[DFT-r2SCAN] CaYGa6 in #25: mean Bader charge (Ca) = 1.33 e, mean Bader charge (Y) = 1.56 e, mean Bader charge (Ga) = -0.48 e
[r²SCAN+rVV10] K2SiP2 in Ibam: mean Bader charge (K) = 0.78 e, mean Bader charge (Si) = 1.98 e, mean Bader charge (P) = -1.77 e
[DFT-r2SCAN] Sr2AuSn in #123: mean Bader charge (Sr) = 1.34 e, mean Bader charge (Au) = -1.34 e, mean Bader charge (Sn) = -1.33 e
[DFT-r2SCAN] TaSn in #198: mean Bader charge (Ta) = 0.64 e, mean Bader charge (Sn) = -0.64 e
[DFT-r2SCAN] SrRh6Si3As in P-6m2: mean Bader charge (Sr) = 1.35 e, mean Bader charge (Rh) = -0.52 e, mean Bader charge (Si) = 0.54 e, mean Bader charge (As) = 0.15 e
[DFT-r2SCAN] Sc2Pd4GaAl in P-3m1: mean Bader charge (Sc) = 1.67 e, mean Bader charge (Pd) = -1.31 e, mean Bader charge (Ga) = 0.31 e, mean Bader charge (Al) = 1.60 e
[DFT-r2SCAN] RbPrCr2O8 in #164: mean Bader charge (Rb) = 0.91 e, mean Bader charge (Pr) = 2.36 e, mean Bader charge (Cr) = 2.21 e, mean Bader charge (O) = -0.96 e
[DFT-r2SCAN] YSc2Mg in #123: mean Bader charge (Sc) = 0.24 e, mean Bader charge (Mg) = -0.82 e
[DFT-r2SCAN] Co5ZnGe3 in #193: mean Bader charge (Co) = -0.02 e, mean Bader charge (Zn) = 0.20 e, mean Bader charge (Ge) = -0.03 e
[DFT-r2SCAN] Y2W2C3 in #12: mean Bader charge (Y) = 1.73 e, mean Bader charge (W) = 0.96 e, mean Bader charge (C) = -1.79 e
[r²SCAN+U] PbCrAsO6 in P312: mean Bader charge (Pb) = 1.61 e, mean Bader charge (Cr) = 2.17 e, mean Bader charge (As) = 2.86 e, mean Bader charge (O) = -1.11 e
[r²SCAN+U] CeGaSn2Cl8 in #2: mean Bader charge (Ce) = 2.11 e, mean Bader charge (Ga) = 0.79 e, mean Bader charge (Sn) = 1.36 e, mean Bader charge (Cl) = -0.70 e
[r²SCAN+U] lithium manganate(V) in #31: mean Bader charge (Li) = 0.90 e, mean Bader charge (Mn) = 1.99 e, mean Bader charge (O) = -1.17 e
[DFT-r2SCAN] Na2MgRhO4 in P2/m: mean Bader charge (Na) = 0.86 e, mean Bader charge (Mg) = 1.74 e, mean Bader charge (Rh) = 1.53 e, mean Bader charge (O) = -1.25 e
[r²SCAN+rVV10] Y3AuTe2 in #70: mean Bader charge (Y) = 1.73 e, mean Bader charge (Au) = -2.24 e, mean Bader charge (Te) = -1.47 e
[r²SCAN+rVV10] CaZrSb in #139: mean Bader charge (Ca) = 1.35 e, mean Bader charge (Zr) = 0.59 e, mean Bader charge (Sb) = -1.94 e
[DFT-r2SCAN] Ba4Pt3Ge in #25: mean Bader charge (Ba) = 1.21 e, mean Bader charge (Pt) = -1.34 e, mean Bader charge (Ge) = -0.81 e
[DFT-r2SCAN] CrCoRuGa in #216: mean Bader charge (Cr) = 0.84 e, mean Bader charge (Co) = -0.25 e, mean Bader charge (Ru) = -0.90 e, mean Bader charge (Ga) = 0.31 e
[DFT-r2SCAN] niobium dioxyfluoride in #19: mean Bader charge (Nb) = 2.94 e, mean Bader charge (O) = -1.09 e, mean Bader charge (F) = -0.76 e
[DFT-r2SCAN] KNaGdTaO5 in #129: mean Bader charge (K) = 0.85 e, mean Bader charge (Na) = 0.87 e, mean Bader charge (Gd) = 2.20 e, mean Bader charge (Ta) = 2.83 e, mean Bader charge (O) = -1.35 e
[DFT-r2SCAN] Ta3W in #223: mean Bader charge (Ta) = 0.43 e, mean Bader charge (W) = -1.28 e
[DFT-r2SCAN] Sc6PdTe2 in #189: mean Bader charge (Sc) = 1.19 e, mean Bader charge (Pd) = -3.24 e, mean Bader charge (Te) = -1.95 e
[DFT-r2SCAN] Cr6RuIr5 in #71: mean Bader charge (Cr) = 0.91 e, mean Bader charge (Ru) = -0.50 e, mean Bader charge (Ir) = -0.99 e
[r²SCAN+rVV10] Cu2P8Se3I2 in #57: mean Bader charge (Cu) = 0.36 e, mean Bader charge (P) = 0.09 e, mean Bader charge (Se) = -0.20 e, mean Bader charge (I) = -0.43 e
[r²SCAN+U] Rb2U3NbO12 in #12: mean Bader charge (Rb) = 0.93 e, mean Bader charge (U) = 3.01 e, mean Bader charge (Nb) = 2.93 e, mean Bader charge (O) = -1.15 e
[r²SCAN+rVV10] La4SeBr5 in #12: mean Bader charge (La) = 1.46 e, mean Bader charge (Se) = -1.85 e, mean Bader charge (Br) = -0.80 e
[DFT-r2SCAN] NdIrP in I41md: mean Bader charge (Nd) = 1.70 e, mean Bader charge (Ir) = -1.01 e, mean Bader charge (P) = -0.68 e
[r²SCAN+rVV10] Cs5Br4F in #79: mean Bader charge (Cs) = 0.84 e, mean Bader charge (Br) = -0.83 e, mean Bader charge (F) = -0.89 e
[r²SCAN+rVV10] FrTl3Br8 in #164: mean Bader charge (Fr) = 0.88 e, mean Bader charge (Tl) = 0.98 e, mean Bader charge (Br) = -0.48 e
[DFT-r2SCAN] MgIn2Ge in P4/mmm: mean Bader charge (Mg) = 1.52 e, mean Bader charge (In) = -0.29 e, mean Bader charge (Ge) = -0.94 e
[DFT-r2SCAN] Li2MgSnCl6 in #146: mean Bader charge (Li) = 0.92 e, mean Bader charge (Mg) = 1.75 e, mean Bader charge (Sn) = 1.37 e, mean Bader charge (Cl) = -0.82 e
[r²SCAN+rVV10] CaAl2Te4 in #66: mean Bader charge (Ca) = 1.52 e, mean Bader charge (Al) = 1.99 e, mean Bader charge (Te) = -1.38 e